At the DFT (PBEsol) level, a sheet of BaBi2Te4 shows an electron effective mass of 0.11 electron masses. According to PBEsol+U, Li$_{6}$CdO$_{4}$ [P4$_{2}$/nmc] (with the lattice vectors of Li$_{6}$ZnO$_{4}$) has an electron effective mass of 0.54 electron masses. According to DFT (PBE), ordered SrZr$_{0.5}$Ti$_{0.5}$O$_{3}$ [Amm2] (remark: doubtful) has an electron effective mass of 0.80 electron masses. According to AM05+U, CuGaSSe [Cc] (+1.2% biaxial strain in the (100) plane) has an electron effective mass of 0.13 electron masses.